According to rev-vdW-DF2//r2SCAN+rVV10, the etch step (*Ge)(*GeH)2GeCl + Cl2(g) → (*Ge)(*GeH)GeCl2 + *GeHCl (Cl2 breaking the Ge-Ge chain bond) on Ge(110) with a single hydrogen atom chemisorbed on each first-layer germanium atom (computational cell spanning 1.36 nm² in the surface plane) (remark: not checked against measurements; a ligand bridges two atoms, which the equation doesn't show; other bonds change too) has an E(product) − E(separated reactants) of -1.07 eV.